Si₀.₅Ge₀.₅(100)-p(2×2) (clean, asymmetric-dimer model), C atom (in C2H5; bonded to 3 H and C) of reacted AlEt3 (split into C4H10Al (on Ge) and C2H5 (on Si)), adsorbed at an areal density of 0.82/nm² by r2SCAN ΔSCF on r2SCAN+rVV10 geometries (remark: its lab check passed, but had no case like this; one random arrangement of the alloy; other products may be lower) => C 1s XPS peak position on a binding-energy scale zeroed at the adsorbate-free surface's vacuum level and calibrated with one measured line 289.37 eV